Calculated properties

Compound; Case; Functional; Remark; Result
a-Al2O3/a-InGaZnO4 interface with a nearby oxygen vacancy; layer: amorphous Al2O3, distance from interface 2: 4.2 Å, bonded atoms: 3 Al; HSE06; "one site in one model; one charge is only metastable; not converged with the cell's size; this method missed its lab check"; "transition level above valence band of amorphous InGaZnO4 (+1/0) 3.92 eV; transition level below conduction band of amorphous InGaZnO4 (+1/0) -1.30 eV; transition level above valence band of amorphous Al2O3 (+1/0) 3.64 eV; transition level below conduction band of amorphous Al2O3 (+1/0) 1.79 eV"
single oxygen vacancy with an added NH unit near the amorphous SiO2/amorphous InGaZnO4 heterointerface; 3.3 Å deep in a-InGaZnO4, measured from interface 1; HSE06; "one site in one model; the glass itself may hold the carrier; the passivant doesn't stay bonded at the defect; includes a wider rearrangement of the stack; an unsure charge correction; this method missed its lab check"; transition level above valence band of amorphous InGaZnO4 (+2/0) 1.81 eV